DFT results

r²SCAN predicts that Sr14Al8Ge3 (space group R-3) has an elastic constant C15 of 0.1 GPa. r²SCAN gives La3RhZn (space group C2/m) a La 5d orbital occupancy per atom of 2.3, a centroid of the occupied La 5d PDOS (EF = 0) of -1.57 eV, a La 4f orbital occupancy per atom of 0.2, a centroid of the occupied La 4f PDOS (EF = 0) of -1.52 eV, a Rh 4d orbital occupancy per atom of 8.3 and a centroid of the occupied Rh 4d PDOS (EF = 0) of -2.77 eV. r²SCAN predicts that InGa2 (space group Cmmm) has an In 5s orbital occupancy per atom of 1.2, a centroid of the occupied In 5s PDOS (EF = 0) of -4.55 eV, an In 5p orbital occupancy per atom of 1.6, a centroid of the occupied In 5p PDOS (EF = 0) of -4.17 eV, a Ga 4s orbital occupancy per atom of 1.3 and a centroid of the occupied Ga 4s PDOS (EF = 0) of -5.15 eV. r2SCAN+rVV10 predicts that Cs2KPuBr6 (space group Fm-3m) has an electron density-of-states effective mass of 17 m₀, a conduction-band effective DOS at room temperature of 1.7e+21 cm^-3, an energy offset of the next same-spin conduction band of 0.00 eV, a separation between the spin-up and spin-down conduction band minima of 1.67 eV, a valence band DOS mass of 21 m₀ and an effective DOS Nv (T = 300 K) of 2.4e+21 cm^-3. r²SCAN predicts that YAl (space group Pbcm) has a CIELAB lightness L* of 78, a CIELAB a* of 1, a CIE b* of 4 and a colour coordinate C* (CIELAB) of 4. r²SCAN gives Ag2CdSiSe2S2 (space group C2) an elastic constant C44 of 21.8 GPa, an elastic constant C55 of 14.8 GPa, an elastic constant C66 of 20.5 GPa, an elastic constant C15 of -3.2 GPa, an elastic constant C25 of -0.3 GPa and an elastic constant C35 of 4.3 GPa. r2SCAN+rVV10 predicts that CdIn2Br4 (space group Pbam) has a mean atomic volume of 31.9 A^3/atom. r2SCAN+rVV10 gives TaBS (space group R-3m) a CIELAB lightness L* of 69, a CIELAB a* of 3, a CIE b* of 1 and a colour coordinate C* (CIELAB) of 3. r²SCAN predicts that HfZr2Ir3 (space group Immm) has a worst-axis ρ0λ of 48.5 ×10⁻¹⁶ Ω m². r2SCAN+rVV10 predicts that Cs3Sr2UTe6 (space group C2/m) has a hole effective mass along b of 3.1 m₀, a hole mass 7° off the bc-plane normal of 3.3 m₀ and a mh at 7° to [001] of 5.7 m₀. r²SCAN predicts that FeRh4PdGa2 (space group P4/mmm) has a Bader partial charge averaged over Fe sites of 0.78 e, a Bader partial charge averaged over Rh sites of -0.45 e, a Bader partial charge averaged over Pd sites of -0.18 e and a Bader partial charge averaged over Ga sites of 0.59 e. r²SCAN predicts that HfV6Sn4 (space group R-3m) has a partial DOS of Hf 5d states at EF per eV and Hf atom of 0.29, a partial DOS of V 3d states at EF per eV and V atom of 0.66, a partial DOS of Sn 5s states at EF per eV and Sn atom of 0.005 and a partial DOS of Sn 5p states at EF per eV and Sn atom of 0.056. r2SCAN+rVV10 predicts that CsLaHgI6 (space group C2) has a closest Hg–I contact distance of 2.74 Å, a closest La–I contact distance of 3.08 Å and a closest Cs–I contact distance of 3.80 Å. r2SCAN+rVV10 gives C13H21NO4S (space group C2) an electron density-of-states effective mass of 1.7 m₀, a conduction-band effective DOS at room temperature of 5.6e+19 cm^-3, a spacing of the two lowest CBs of 0.52 eV, a hole eff. mass of 26 m₀, a valence band DOS mass of 16 m₀ and an effective DOS Nv (T = 300 K) of 1.7e+21 cm^-3. r²SCAN gives SrAu4Al8Si (space group I4/mmm) a strontium electric field gradient (Vzz) of 5.33 ×10²¹ V/m², a ηQ(Sr) of 0.00, an absolute value of eQV_zz/h at the strontium nucleus of 39.3 MHz, a highest Sr NQR frequency of 6.55 MHz, a silicon electric field gradient (Vzz) of -0.62 ×10²¹ V/m² and a ηQ(Si) of 0.00. r²SCAN predicts that Ba2YSnO6 (space group Fm-3m) has a calculated Eg^SOC of 0.00 eV.